{"formula": "Sc5Co2Bi", "sg": "P4/mmm", "case": "partner: MgO(001)", "xc": "DFT (r2SCAN)", "work of adhesion to the (001) face of MgO calculated with the r²SCAN meta-GGA [J m⁻²]": 1.49}
{"formula": "ScTc2SiC", "sg": "Cmcm", "case": "partner: GaN(10-10), face: (0 1 0)", "xc": "r2SCAN+rVV10 with HSE06's edges", "r2SCAN+rVV10 n-type SBH with GaN(10−10) using band edges from HSE06 [eV]": 1.46, "r2SCAN+rVV10 p-type SBH with GaN(10−10) using band edges from HSE06 [eV]": 1.79}